Simulation summary

the (001) Ir₂Al₉ surface (space group P2₁/c) (slab thickness = 13.1 Å) was studied in DFT-r2SCAN, where its DOS(EF) equals 0.312 states/eV per atom.

A neutral vacancy on the Ti sublattice (V_Ti) (site 2 of 2) in BaSrTi₂O₆ (space group Cm) (periodic cell with 30 atoms) was studied in revPBE, where its total spin magnetic moment of the cell equals 4 μ_B and its largest single-site spin moment (m_max) equals 0.688 μ_B.

A neutral Ni antisite on the Co site (Ni_Co) in CoNiAl (space group P3m1) (27-atom supercell, elemental reference states) was studied in PET-OMat-S (machine-learned potential), where its ΔEf equals -0.25 eV.

the (112̄0) WMoN₂ surface (space group P3m1) (slab thickness = 4.4 Å) was studied in DFT-PBEsol, where its mean nearest-neighbour distance equals 1.956 Å, its slab thickness between the outermost nuclei equals 3.164 Å and its smallest interatomic separation equals 1.917 Å.